First-principles data

KCu3S2 (#12), (111)-oriented surface | r²SCAN+rVV10 | surface energy per unit area 0.53 J/m2
Nb2Co3Ge (#194), (10-13)-oriented surface | DFT-r2SCAN | surface energy per unit area 2.38 J/m2
Nb5Si3 (P63/mcm), (10-11) surface | DFT-r2SCAN | surface energy per unit area 2.36 J/m2
LiGeSbTe3 (#1), (010)-oriented surface | r²SCAN+rVV10 | surface energy per unit area 0.40 J/m2
Ti4Ni4Ge7 (#139), (101)-oriented surface, no spin | DFT-r2SCAN | surface energy per unit area 1.51 J/m2
Cu16Hg7RhSi8Te24S8 (#8), (001)-oriented surface | r²SCAN+rVV10 | surface energy per unit area 0.47 J/m2
GaAl7N8 (Cm), (010) surface | DFT-r2SCAN | surface energy per unit area 3.30 J/m2
Cu5Ge (R32), (11-20) surface | r²SCAN+rVV10 | surface energy per unit area 1.47 J/m2
perovskite HoGaO3, (120)-oriented surface | DFT-PBEsol | surface energy per unit area 1.49 J/m2
Sc4Mn4Si7 (#139), (110)-oriented surface | DFT-r2SCAN | surface energy per unit area 1.94 J/m2
CuIn (#62), (210)-oriented surface | RPBE | surface energy per unit area 0.41 J/m2
defect chalcopyrite HgAl2Se4 (#82), (114)-oriented surface | r²SCAN+rVV10 | surface energy per unit area 0.67 J/m2
CaCu4Sn2 (I4/mcm), (310) surface | DFT-r2SCAN | surface energy per unit area 0.86 J/m2
Ag26ZnF27 (#225), (100)-oriented surface | DFT-r2SCAN | surface energy per unit area 0.36 J/m2
LiPbInO4 (#74), (110)-oriented surface | r²SCAN+rVV10 (remark: may be polar) | surface energy per unit area 1.19 J/m2
ZrNb2Tc (#71), (010)-oriented surface | DFT-r2SCAN | surface energy per unit area 2.35 J/m2
AlB2-type yttrium diboride (#191), (11-22)-oriented surface | DFT-r2SCAN | surface energy per unit area 1.99 J/m2
GaGe6Te8 (#148), (01-15)-oriented surface | r²SCAN+rVV10 | surface energy per unit area 0.24 J/m2
L12 Cu3Ag, (111)-oriented surface | DFT-r2SCAN | surface energy per unit area 1.29 J/m2
Pd2B (#58), (010)-oriented surface | DFT-r2SCAN | surface energy per unit area 1.71 J/m2
Ca4Ti4O11 (P1), (-112) surface | DFT-r2SCAN | surface energy per unit area 1.15 J/m2
NiCu4Al5 (#12), (51-1)-oriented surface, no spin | DFT-r2SCAN | surface energy per unit area 1.62 J/m2
As3Te2Se (#164), (0001)-oriented surface | r²SCAN+D4 | surface energy per unit area 0.15 J/m2
BaZn(CN2)2 (#61), (100)-oriented surface | r²SCAN+rVV10 | surface energy per unit area 0.56 J/m2
Ba4SbAsO (I4mm), (110) surface | r²SCAN+rVV10 | surface energy per unit area 0.57 J/m2
MnFe2B4 (#71), (110)-oriented surface | DFT-r2SCAN | surface energy per unit area 2.05 J/m2
ZrAl4C4 (P-3m1), (0001) surface | DFT-r2SCAN | surface energy per unit area 1.22 J/m2
Y4IrSi3 (#25), (001)-oriented surface | DFT-r2SCAN | surface energy per unit area 1.05 J/m2
RaNbO2N (#123), (211)-oriented surface | r²SCAN+rVV10 (remark: perhaps lowered by a distortion) | surface energy per unit area 1.02 J/m2
X2-yttrium orthosilicate (#15), (11-1)-oriented surface | DFT-r2SCAN | surface energy per unit area 1.28 J/m2
Lu11Y12TaO26(O2)11 (#1), (10-1)-oriented surface | DFT-r2SCAN | surface energy per unit area 1.15 J/m2
V5Ge3B (#193), (21-30)-oriented surface | DFT-r2SCAN | surface energy per unit area 2.14 J/m2